Calculated properties

r2SCAN+D3(BJ) predicts that Sb substituting for Te (site 1 of 3) in In4SSe2Te3 in Cm (1 in 9) has a substitutional energy of 1.18 eV.
hybrid DFT (HSE06) predicts that an antimony-for-lead substitution (SbPb) in triclinic Pb$_2$Ti$_3$O$_8$ in P$\bar{1}$ (1 of 4 replaced) has a substitutional energy of 0.96 eV.
PET-OMAD-S (machine-learned potential) gives tetragonal ZrNbSb in I4/mmm (remark: without LO-TO splitting) a highest-frequency Γ mode without LO–TO splitting of 226 cm⁻¹.
PET-MAD-S 1.6+D3(BJ) (machine-learned potential) gives orthorhombic Sr$_2$MgSb$_2$ in Cmc2$_1$ a formation energy of -1.15 eV/atom.
DFT (r2SCAN) gives MgSc2InN in P4/mmm an electronic DOS in a window of about ±0.4 eV centered on the Fermi energy of 0.199 states/eV per atom.
hybrid DFT (HSE06) predicts that the (11-20) surface of YRhAl4Ge2 in R-3m (10.2 Å film) has a calculated VBM–CBM gap of 0.00 eV.
r2SCAN+SOC gives the neutral aluminum vacancy (VAl) (site 3 of 3) in tetragonal ordered CuGa$_{0.5}$Al$_{1.5}$ in P$\bar{4}$m2 (48-atom supercell, elemental reference states) (remark: doubtful) a defect formation enthalpy ΔH$_f$ of 2.13 eV.
DFT-PBEsol predicts that a germanium-for-aluminum substitution (Ge$_\text{Al}$) (next to 8 Al and 4 V) in orthorhombic VAl$_2$ in Fddd (1 of 32 replaced) (remark: doubtful: it relaxed to a cell whose proportions differ from the given one's by over 8%) has an electronic DOS in a window of about ±0.4 eV centered on the Fermi energy of 0.692 states/eV per atom.
DFT-PBEsol gives tetragonal LaPdZnGa$_2$ in I$\bar{4}$m2 a formation energy of -0.66 eV/atom.
DFT-PBEsol gives TiNbCu in P4/nmm a cell volume per atom of 15.1 Å³ per atom.
DFT (r2SCAN) predicts that monoclinic ordered Rh$_2$Al$_{1.5}$Ga$_{0.5}$Ge in Cm has a mass density of 7.650 g/cm^3, a mean nearest-neighbour (NN) spacing of 2.502 Å, an a-axis lattice constant of 12.61 Å, a b of 4.133 Å, a lattice constant c of 7.159 Å and a conventional unit cell angle β of 124.6 degrees.
DFT (r2SCAN) gives MoGeSi in P4/mmm an a-axis lattice constant of 3.262 Å and a lattice constant c of 8.009 Å.